vdW-DF3-opt1 run on Rh₅CuAl₆ (Immm) (remark: doubtful: it includes the strain energy of another functional's geometry) finished: formation energy from the elements = -0.92 eV/atom
DFT (r2SCAN) run on Al5P2As3 (C2), (100) surface, 13.3 Å film finished: calculated direct band gap = 0.803 eV
DFT (LDA) run on Ru2Si (Pnma), Pb substituting for Ru (site 1 of 2), 12.5% Pb finished: electronic density of states near the Fermi level (within about 0.4 eV) = 0.696 states/eV per atom
HSEsol run on Zn₃Hg₄STe₆ (Cm) finished: calculated band gap Eg = 0.58 eV
DFT (PBEsol) run on Pd₂Au₂Al (I4/mmm) finished: bulk modulus B = 177 GPa
r2SCAN+rVV10 run on ordered InSe₀.₅S₀.₅ (P6̄m2), phosphorus substitutional on selenium, 25% P (remark: doubtful) finished: net spin magnetic moment per cell = 0.081 μ_B, maximum spin magnetic moment on a single atom = 0.029 μ_B
r2SCAN+SOC run on In₈GaBi₂ (Immm), (001) face, 8.1 Å film finished: surface energy γ = 0.39 J m⁻²
MACE-MPA-0 (machine-learned potential) run on V8Ni (I4/mmm), (100) surface, 4.3 Å film finished: surface energy γ = 2.86 J m⁻²